First-principles data

ordered WGe0.5Si1.5 (space group P2/m), neutral Ge-on-Si antisite defect (next to 1 Ge, 4 Si and 5 W), 24-atom cell, from the pure elements / WC (remark: doubtful: it includes the strain energy of another functional's geometry) / formation energy 0.83 eV
β-NaFeO2-type magnesium silicon nitride, neutral N-site vacancy (site 1 of 2), 32-atom cell, from the pure elements / DFT (PBEsol) / formation energy 5.45 eV
Sc4InN5 (space group Immm), neutral N vacancy (site 2 of 3), 30-atom cell, from the pure elements / MACE-MPA-0 (machine-learned potential) / formation energy 2.24 eV
tungsten digermanide (space group I4/mmm), neutral Ge-site vacancy, 27-atom cell, W-rich / r2SCAN+rVV10 (remark: doubtful: it includes the strain energy of another functional's geometry) / formation energy 1.49 eV
ordered In0.8Ga0.2As (space group Cm), neutral In-site vacancy (site 1 of 4), 30-atom cell, from the pure elements / PET-MAD-S 1.6 (machine-learned potential) / formation energy 3.87 eV
Ti2Al5 (space group R-3m), neutral Al vacancy (site 3 of 3), 28-atom cell, Ti-rich / DFT (PBEsol) / formation energy 0.79 eV
ordered Ta0.5Nb0.5Al3 (space group P4/mmm), neutral Nb-site vacancy, 32-atom cell, from the pure elements / MACE-MPA-0 (machine-learned potential) / formation energy 2.86 eV
AlBAs2 (space group I212121), neutral B-on-As antisite defect (site 1 of 3), 32-atom cell, from the pure elements / DFT (PBEsol) / formation energy 2.22 eV
Pb3S2Se (space group P-3m1), neutral O interstitial, 36-atom cell, from the pure elements / r2SCAN meta-GGA (remark: doubtful: it includes the strain energy of another functional's geometry) / formation energy -0.22 eV
ordered GaTe0.25Se0.75 (space group P3m1), neutral Te-site vacancy, 32-atom cell, from the pure elements / PBE+D3(BJ) / formation energy 1.92 eV
magnesium germanium nitride (space group P3m1), neutral Ge-site vacancy, under +2% of biaxial strain in the (0001) plane (on the ordered crystal's own axes), 36-atom cell, from the pure elements / DFT (PBE) (remark: doubtful: it includes the strain energy of another functional's geometry) / formation energy 6.03 eV
Sn2Ge3Se3Te2 (space group Cm), neutral Te-on-Sn antisite defect (6-fold site), 30-atom cell, from the pure elements / MACE-MPA-0 (machine-learned potential) / formation energy 1.21 eV
Bi2SbTe3 (space group P3m1), neutral Bi-site vacancy (site 3 of 4), 36-atom cell, from the pure elements / PBE+D3(BJ) / formation energy 1.69 eV
MoHf3C4 (space group R-3m), neutral Mo-on-Hf antisite defect (site 1 of 2), 32-atom cell, from the pure elements / r2SCAN+rVV10 (remark: doubtful: it includes the strain energy of another functional's geometry) / formation energy 2.45 eV
Zr2Ga (space group I4/mcm), neutral Ga-on-Zr antisite, 24-atom cell, Zr-rich / PW91 (remark: doubtful: it includes the strain energy of another functional's geometry) / formation energy 1.97 eV
Ba5Al5Pb (space group P-6m2), neutral Al vacancy (4-fold site), 33-atom cell, from the pure elements / MACE-MPA-0 (machine-learned potential) / formation energy 1.26 eV
TiMg2SiO6 (space group Cm), neutral Mg-site vacancy (6-fold site), 30-atom cell, from the pure elements / PW91 (remark: doubtful: it includes the strain energy of another functional's geometry) / formation energy 7.79 eV
Al2YLaO6 (space group Imm2), neutral Y-on-La antisite defect, 60-atom cell, from the pure elements / MACE-MPA-0 (machine-learned potential) / formation energy 0.21 eV
Al2GaN3 (space group P3m1), neutral N-site vacancy (next to 1 Al and 3 Ga), 24-atom cell, from the pure elements / PET-OMat-S (machine-learned potential) / formation energy 2.94 eV
LiInO (space group P4/mmm), neutral Li-site vacancy, 24-atom cell, from the pure elements / rev-vdW-DF2 (remark: doubtful: it includes the strain energy of another functional's geometry) / formation energy 3.06 eV
ReIrLi2O6 (space group R3), neutral Li self-interstitial, 40-atom cell, from the pure elements / RPBE (remark: doubtful: it includes the strain energy of another functional's geometry) / formation energy -1.29 eV
TlBiF4 (space group P21), neutral F vacancy (site 2 of 4), 24-atom cell, from the pure elements / DFT (PBE) / formation energy 4.44 eV
ordered Ga0.75Al0.25As (space group I222), neutral Al-site vacancy, under +0.5% of biaxial strain in the (100) plane, 32-atom cell, from the pure elements / DFT (PBEsol) (remark: doubtful) / formation energy 3.50 eV
In2CTe (space group R3m), neutral Te-site vacancy, 28-atom cell, from the pure elements / MACE-MPA-0 (machine-learned potential) / formation energy 0.84 eV